First-principles data

Within HSE06, Al<sub>2</sub>PdCuZr<sub>2</sub> (C2/m, No. 12) (remark: doubtful: the cells may be in different spin or electronic states, so their differences needn't come from the stated change) is found to have a mixing energy relative to ZrCuAl and ZrPdAl in the Imma structure of -15.48 meV per atom.